First-principles data

formula	symmetry	functional	mean surface energy of the equilibrium morphology [J/m2]	relative area of the most exposed facet family in the Wulff construction [%]	flatness of the Wulff polyhedron	crystal elongation from the Wulff construction	equilibrium morphology sphericity	5 nm particle formation energy [eV per atom]
Ca2Cu2Zn15	R-3m	GGA-PBEsol	1.097	24	1	1.03	0.97	-0.045